Calculated properties

HSE06 gives the Ga_{Si}-Ga_{Si} complex in 4H-silicon carbide (in its lowest form at each charge) (remark: the pair may not be bound; not checked against measurements) a lowest principal value of the defect elastic dipole, q = -2, Fermi energy at the valence-band maximum (expansion positive) of 10.7 eV, a middle eigenvalue of the elastic dipole tensor, charge state -2, EF at the valence band maximum (positive for lattice expansion) of 11.4 eV and a most positive principal value of the elastic dipole tensor for charge state -2, Fermi level pinned at the VBM (positive for an expansive defect) of 19.2 eV.
DD-r²SCAN predicts that F on O's site next to Mg on Al's site in θ-Al2O3 (space group C2/m) (in its lowest form at each charge) (remark: not checked against measurements) has a lowest principal value of the defect elastic dipole, q = -2, Fermi energy at the valence-band maximum (expansion positive) of 7.7 eV, a middle eigenvalue of the elastic dipole tensor, charge state -2, EF at the valence band maximum (positive for lattice expansion) of 13.8 eV and a most positive principal value of the elastic dipole tensor for charge state -2, Fermi level pinned at the VBM (positive for an expansive defect) of 20.3 eV.
HSE06 predicts that Ba on Hf's site next to Sn on Hf's site in monoclinic HfO2 (space group P21/c) (in its lowest form at each charge) (remark: the supercell may bias an open shell's anisotropy; not checked against measurements) has a lowest principal value of the defect elastic dipole, q = -1, Fermi energy at the valence-band maximum (expansion positive) of 19.1 eV, a middle eigenvalue of the elastic dipole tensor, charge state -1, EF at the valence band maximum (positive for lattice expansion) of 24.5 eV and a most positive principal value of the elastic dipole tensor for charge state -1, Fermi level pinned at the VBM (positive for an expansive defect) of 37.3 eV.